Calculated properties

r2SCAN+rVV10 predicts that a surface O atom (bonded to W of the adsorbate; accepting an H bond from O; 0.7 Å above the adsorbate-free surface's top heavy atom) beside the adsorbed product of the step O-H* + WCl5 → O-WCl4* + HCl on hydroxylated (-111) surface of monoclinic HfO2 with 2.3 terminal and 2.3 bridging OH groups per nm² (surface coverage 0.76 nm⁻²) (remark: the product may have lower forms) has a bond length O-W (to the adsorbate) of 1.70 Å and a hydrogen-bond length from H to its acceptor (accepted from O) of 1.69 Å. LDA gives Pca2₁ Hf0.5Zr0.5O2 with 12.5% Sc on cation sites, compensated by vacancies on 3.12% of O sites (epitaxially strained to the (001) plane of the polar phase at +2% biaxial strain, in its own lowest-energy orientation, single Hf14Zr14Sc4O62 SQS) (remark: not checked against measurements) an energy relative to the polar Pca21 film of -13.5 meV per formula unit. transition-state theory on r2SCAN+rVV10 with rev-vdW-DF2's prefactor gives Zn/β-Mo2N(001) (single adatom, clean surface) (remark: this method missed its lab check on barriers; the slab's magnetism may be an artefact) a rate per path of hopping in the easiest direction (25 °C) of 0.053 s⁻¹, a rate per path of hopping in the easiest direction (100 °C) of 46 s⁻¹, a rate per path of hopping in the easiest direction (250 °C) of 100000 s⁻¹ and a rate per path of hopping in the easiest direction (400 °C) of 7.4e+06 s⁻¹. HSE predicts that the F_N–Mn_Ga pair in α-GaN (charge -1, spin 5/2, about C1 symmetry, nucleus: F with 2 Ga at 1.88 to 2.13 Å and 1 Mn at 2.09 Å, part of the defect, 2.09 Å from the atom with the most spin) has a net spin on the atom (in its Voronoi cell) of 0.060 electrons, a net s spin on the atom (in its PAW sphere) of 0.004 electrons and a net p spin on the atom (in its PAW sphere) of 0.019 electrons. HSE06-D3(BJ)//r2SCAN+rVV10 predicts that the etch step *Zn + *OH + HF(g) + HF(g) → *Zn-F + HF(g) + H2O(g) (HF turning OH into H2O, with a second HF as the proton's relay) on hydroxylated wurtzite ZnO(10-10), with 3.0 terminal OH, 3.0 bridging OH and 3.0 H2O per nm² (1.34 nm² cell) has a calculated gap of the thin slab with its surface states (before the step) of 3.11 eV, a highest occupied level of the slab (before the step, relative to vacuum) of -6.80 eV, a lowest unoccupied level of the slab (before the step, relative to vacuum) of -3.69 eV, a calculated gap of the thin slab with its surface states (after the step, with any gaseous product gone) of 3.11 eV, a highest occupied level of the slab (after the step, with any gaseous product gone, relative to vacuum) of -7.08 eV and a lowest unoccupied level of the slab (after the step, with any gaseous product gone, relative to vacuum) of -3.97 eV. PBE0-D3(BJ)//ωB97X-D3(BJ) gives the reactant complex of the gas-phase ligand exchange WO(CH3)2F2 + Al(CH3)3 → WO(CH3)3F + Al(CH3)2F (singlet) (remark: not checked against measurements) an enthalpy at 298 K relative to the separated reactants of -55.2 kJ/mol. optB88-vdW//rev-vdW-DF2 gives the surface step SiH3N(CH3)2* → N(CH3)2* + SiH3* on Si-terminated tetragonal MoSi2(112) with a preadsorbed Cl coverage of 8.1 nm⁻² (simulation cell of 1.24 nm² in the surface plane) (remark: the same calculation in rev-vdW-DF2 missed its lab check on clean surfaces' barriers; the layer has a lower arrangement that the search missed; the surface itself rearranges; the layer rearranges into a higher form than its reference, and a lower one may exist; may include a further rebuilding of the surface; it binds differently on the clean surface) an energy of the transition state less that on the clean surface, both relative to the gas of 3.55 eV. LAK on r2SCAN geometries predicts that a Ga atom (bonded to 4 O at 1.83 to 1.89 Å) (the lower in coupling of 2 such) in amorphous oxide with a metal composition of In:Ga:Zn = 3:2:1 (undefected host, quenched structure no. 7) (remark: such values missed their lab check; a learned potential made the glass) has a quadrupole coupling C_Q of ⁷¹Ga of -13.7 MHz. one-shot HSE06 on r2SCAN+rVV10 orbitals and geometries predicts that a freestanding ZrO2 membrane with (-111) faces and 6 cation layers, derived from the monoclinic P21/c polymorph (clean surfaces, 2 Sc substituting for Zr and 1 O vacancy per 44 Å² cell, dopants in the subsurface (second) cation layer) (remark: the same calculation in r2SCAN+rVV10 missed its lab check; includes a move of the O vacancy to the surface) has a segregation energy from the film's middle (negative if favorable) of -0.291 eV per Sc. r²SCAN gives the recoil ejection of H from the surface of Si(110), with one H on each top Si atom (kick 25° from the outward normal at a random open azimuth to the H atom, which has 1 H-Si bond to the surface and is outermost, 1.25 nm² cell at 0 K) (remark: on a coarse k-mesh that may miss the band edges) a calculated band gap of the slab (before the kick) of 2.10 eV. rev-vdW-DF2 predicts that the band of the Si-O stretch of OH bonded to Si (mixed with the motion of the slab's own bonds; 3 modes per cell) at the reacting site after the step O-H* + HfBr4 → O-HfBr3* + HBr on α-cristobalite SiO2(101) surface with 4.9 single silanol groups per nm² (lateral cell size 1.6 nm²) (remark: such values missed their lab check in r2SCAN+rVV10; the product may have lower forms) has a harmonic wavenumber (intensity-weighted mean) of 944 cm-1. B2GP-PLYP-D3(BJ)//ωB97X-D3(BJ) gives the gas-phase dissociative ionization e⁻ + ZnH(SMe) → ZnH + SMe⁺ (rearranged) + 2 e⁻ (remark: not checked against measurements) a thermochemical threshold energy at 0 K of 11.23 eV. HSE gives interstitial O in amorphous Ga2O3 (mean over 9 sites with 3 Ga around the defect's anion) (remark: a learned potential made the glass; not checked against measurements; a lower hop is often missed) a lowest single-hop barrier (charge -2, the spare oxide ion moves on) of 1.05 eV. rev-vdW-DF2 predicts that the Langmuir–Hinshelwood step RuCl4* + Si* → RuCl3* + SiCl* on the (0001) surface of Ru precovered with 11.8 Si per nm² (simulation cell of 1.02 nm² in the surface plane) (remark: this method missed its lab check on clean surfaces' barriers; it may split as it lands; the layer has a lower arrangement that the search missed; the barrier may be too high, as the path starts above the reactants' lowest state; the surface itself rearranges; a lower path, on which other bonds change too, may exist; only an estimate, as no saddle converged) has an activation barrier from the separately adsorbed reactants of 1.58 eV. r²SCAN gives a Zn_i center in Ti3SiC2 (P6_3/mmc) (remark: not checked against measurements) a solution energy (against bulk Zn) of 1.19 eV. PBEsol ΔSCF on r2SCAN+rVV10 geometries gives a C atom (bonded to 3 H and Al; one of 2 alike) of intact adsorbed AlMe3 on clean a-Al2O3 slab (surface coverage 0.90 nm⁻²) (remark: its lab check passed, but had no case like this; one small patch, and a learned potential made the glass; at best metastable, as a reacted form is lower) a core-level C 1s binding energy (from the vacuum level of the adsorbate-free surface, calibrated to one measured line) of 289.03 eV. r²SCAN predicts that an O atom (bonded to 3 In; 2.97 Å from the defect) at an O vacancy holding one H (charge -1; as H on metal; the missing O was bonded to 2 In and 2 Zn; nearest metals Zn at 2.1 Å, Zn at 2.2 Å, In at 2.5 Å, In at 2.5 Å and In at 3.2 Å) in amorphous In-Zn oxide (In:Zn = 2:1) (remark: such values missed their lab check; a learned potential made the glass; the structure isn't a minimum in HSE06; it may ionize in a larger cell; metals trap two of the electrons, and in HSE06 such forms are almost never as stable as charge +1; includes a lasting rearrangement of the glass) has a quadrupole coupling C_Q of ¹⁷O of 5.25 MHz and a field-gradient asymmetry η of 0.53. PBE0-D3(BJ)/SMD//B3LYP-D4 gives the wet-chemical oxidation by aqueous AcOOH of the Si-C bond of Si(OH)F2-CH2SiH3, a cluster representing SiC or SiCO (1 M etchant, +3 explicit H2O, multi-step oxidation) (remark: this method missed its lab check; in ωB97M-V/SMD it lies below a neighboring minimum, so is no barrier from that side) a Gibbs energy of the first transition state relative to the separated reactants (Si-O forms and H transfer, 25 °C) of 49.4 kJ/mol. ωB97M-V//ωB97X-D3(BJ) gives the gas-phase protolysis B(CH3)3 + PH3 → CH3B(CH3)PH2 + CH4 a reaction enthalpy at 298 K of -14.1 kJ/mol, a Gibbs energy of reaction at 100 °C and 1 bar of -13.8 kJ/mol, a Gibbs energy of reaction at 200 °C and 1 bar of -14.3 kJ/mol, a Gibbs energy of reaction at 300 °C and 1 bar of -15.0 kJ/mol and a Gibbs energy of reaction at 400 °C and 1 bar of -15.7 kJ/mol. DD-PBE0 on HSE06 geometries predicts that W on Hf's site next to Y on Hf's site in HfZrO4 (Pc) (polar orthorhombic phase, Hf and Zr in alternate (001) planes, charge -1, spin 1, about C1 symmetry, nucleus: Zr with 7 O at 2.05 to 2.24 Å, 3.43 Å from the atom with the most spin) has a net spin on the atom (in its Voronoi cell) of 0.006 electrons. HSE predicts that the Hf_In–V_In pair in bixbyite In2O3 (charge -1, spin 1/2, on the In site with 6 O at a mean 2.18 Å and the In site with 6 O at a mean 2.19 Å, about C1 symmetry, nucleus: In with 6 O at 2.06 to 2.30 Å, 2.3 Å from the atom with the most spin) (remark: this charge is never the stable one) has a quadrupole coupling eQVzz/h of ¹¹⁵In of 120 MHz, a field-gradient asymmetry η of 0.68, a net spin on the atom (in its Voronoi cell) of -0.006 electrons, a net s spin on the atom (in its PAW sphere) of -0.006 electrons, a net p spin on the atom (in its PAW sphere) of -0.005 electrons and a net d spin on the atom (in its PAW sphere) of 0.002 electrons. RPBE//rev-vdW-DF2 predicts that Si2Cl6* → SiCl2SiCl3* + Cl* on Co-precovered, Si-terminated CoSi2(111) (5.4 Co/nm²) (simulation cell of 1.12 nm² in the surface plane) (remark: the saddle is mainly another motion than the bond's breaking) has an energy of the transition state relative to the gas-phase reactant of 0.57 eV. rev-vdW-DF2 gives an ordered monolayer of the phosphonic acid C11H26NO3P (R-PO(OH)2 → RPO3H* + H*, R = 11-aminoundecyl, H* on a surface anion) on bare (10-10)-oriented AlN surface (2.59 × 10¹⁴ molecules/cm², 2 per cell) (remark: this kind of calculation missed its lab check; such changes were mostly too negative; protons moved, so the layer isn't quite the equation's product) a change in work function on coating (the step in the vacuum level, with no band bending) of 0.83 eV. LDA on r2SCAN+rVV10 geometries gives a zero-bias MIM junction of FE HfO2(111) (Pca2_1) with Ru(0001) on both sides (6 cation planes thick, hcp Ru strained to fit the film, abrupt single-domain model, polarization counted from cubic fluorite, with 1/2 O added and 1/2 H added for each outermost cation at its top interface, at the top electrode) (remark: the same calculation in r2SCAN+rVV10 missed its lab check; includes any change in the interface's bonding) a change in the electron barrier on polarization switching (pointing away from the electrode minus toward it) of 0.16 eV.